Al$_2$InSbAs$_2$ (Imm2, No. 44) by DFT (PBEsol) → formation energy from the elements -0.24 eV per atom
Ti$_6$Hf$_2$CN$_3$ (C2/m, No. 12) by DFT (PBEsol) → formation energy from the elements -1.26 eV per atom
TaBiBa$_2$O$_6$ (P2$_1$/c, No. 14) by LAK (remark: doubtful: it includes the strain energy of another functional's geometry) → formation energy from the elements -2.70 eV per atom
TaBiPb$_2$O$_6$ (R$\bar{3}$, No. 148) by LAK → formation energy from the elements -2.02 eV per atom
ordered Sc$_{0.875}$In$_{0.125}$N (Cmmm, No. 65) by r2SCAN+rVV10 (remark: doubtful: it includes the strain energy of another functional's geometry) → formation energy from the elements -1.98 eV per atom
SnGa$_2$ (P6$_3$/mmc, No. 194) by revTPSS → formation energy from the elements -0.02 eV per atom
Zr$_2$HfSr$_3$O$_9$ (P4/mmm, No. 123) by DFT (PBE) → formation energy from the elements -3.31 eV per atom
LaLiCs$_2$F$_6$ (Fm$\bar{3}$m, No. 225) by SCAN (remark: doubtful: it includes the strain energy of another functional's geometry) → formation energy from the elements -3.58 eV per atom
WNb$_3$TiC$_5$ (R3m, No. 160) by DFT (PBE) → formation energy from the elements -0.53 eV per atom
CsGdGeSe4 (P212121) by PBE+U → formation energy from the elements -1.43 eV per atom
YAlO$_3$ (P3m1, No. 156) by SevenNet-0 (machine-learned potential) → formation energy from the elements -3.02 eV per atom; vs experimental value: YAlO3 (perovskite, Pnma): formation enthalpy -1813.4 kJ/mol, or -3.7589 eV/atom (298 K)
Ca3ZnO4 (R-3m) by r2SCAN meta-GGA → formation energy from the elements -2.79 eV per atom
WCo3Si8 (Cmmm) by DFT (PBE) → formation energy from the elements -0.22 eV per atom
rock-salt GeS (Fm$\bar{3}$m, No. 225) by r2SCAN meta-GGA (remark: doubtful: it includes the strain energy of another functional's geometry) → formation energy from the elements -0.17 eV per atom; vs experimental value: GeS (orthorhombic, Pnma): formation enthalpy -69 kJ/mol, or -0.358 eV/atom
HgMg$_5$ (P2/m, No. 10) by DFT (PBEsol) → formation energy from the elements -0.11 eV per atom
V$_2$Ni$_2$PbO$_8$ (R$\bar{3}$, No. 148) by PBE+U → formation energy from the elements -1.91 eV per atom